First-principles data

MnGe4Te5 (P3m1) / r2SCAN / calculated density: 5.45 g cm⁻³ / decomposition energy ΔEd (compound minus competing phases): 24 meV per atom / cohesion energy: 3.16 eV/atom
Cl3 Cu3 Hg2 S2 (Imm2, No. 44) / r²SCAN+rVV10 / calculated density: 5.87 g cm⁻³ / decomposition energy ΔEd (compound minus competing phases): 94 meV per atom / cohesion energy: 2.85 eV/atom
Ni4 Rh1 Sb3 Sr1 (Amm2, No. 38) / r2SCAN / calculated density: 7.98 g cm⁻³ / decomposition energy ΔEd (compound minus competing phases): 32 meV per atom / cohesion energy: 4.12 eV/atom / DOS(EF): 0.58 per eV per atom
Al2 Ir4 Mn1 Ti1 (P4/mmm, No. 123) / r²SCAN+rVV10 / calculated density: 13.85 g cm⁻³ / decomposition energy ΔEd (compound minus competing phases): -9 meV per atom / cohesion energy: 6.70 eV/atom / DOS(EF): 0.13 per eV per atom